* a free-standing (-111) film of 3 cation layers cut from monoclinic (P21/c) HfO2, with 4 H2O taken up on each face per 44 Å² cell: r2SCAN+rVV10 (remark: not checked against measurements; some molecules are loosely bound and turn easily; sensitive to the arrangement of H) effective coordination number in cation layer 1 (counted from the face with the higher vacuum level) 6.7, effective coordination number in cation layer 2 (counted from the face with the higher vacuum level) 6.8, effective coordination number in cation layer 3 (counted from the face with the higher vacuum level) 6.7